formula; symmetry; theory; average volume per atom [A^3/atom]
triclinic GeSbF₅; P1, triclinic; rev-vdW-DF2; 16